Within r²SCAN, diffusion of the Al self-interstitial along the coincidence interface of RuAl(110) with Ti-terminated TiN(111) (periodic interface cell with 13:21 surface cells, 11.3° between the lattices, TiN strain 1.7% × -1.2%) (remark: this method missed its lab check; an idealized interface; the defect's lowest form includes an antisite, and might come apart; may depend on the cell's width; a path might leave an antisite behind) is found to have a migration barrier in the easiest direction minus the bulk's, plus the segregation energy of -0.75 eV. Within GGA-PBEsol, interstitial O diffusion along the Σ3 (111)[1-10] symmetric tilt boundary of CsCl-type IrAl (remark: not checked against measurements; some host atoms leave their sites in the lowest form) is found to have a migration barrier in the easiest direction minus the bulk's, plus the segregation energy of -1.84 eV. Within GGA-PBEsol, diffusion of the pair of substitutional Co and a vacancy on Si sites along the (114)[1-10] symmetric tilt grain boundary in C11b MoSi2 (remark: not checked against measurements; may be too low, as the bulk's cell is small) is found to have a migration barrier in the easiest direction minus the bulk's, plus the segregation energy of -4.05 eV. diffusion of the Si self-interstitial along the coincidence interface of tetragonal WSi2(110) with Ti-terminated TiN(111) (periodic interface cell with 4:9 surface cells, 0.2° between the lattices, TiN strain 1.2% × 0.4%) was studied in RPBE (remark: the same calculation in r2SCAN missed its lab check; an idealized interface), where its migration barrier in the easiest direction minus the bulk's, plus the segregation energy equals -1.98 eV.